First-principles data

amorphous HfO<sub>2</sub>/amorphous Al<sub>2</sub>O<sub>3</sub> heterostructure, O atom (bonded to 4 Al at 1.81 to 2.04 Å; 4.4 Å from the defect's centre; 4.1 Å into the amorphous Al2O3 from the interface) at an O vacancy (charge +2; 3.1 Å into the amorphous Al2O3 from the interface) in a stack; HSE06 (remark: one small model of the interface; atoms move off their sites; the defect has rebonded away from its first site); intrinsic-atomic-orbital (IAO) charge of O (ground state): -0.86 e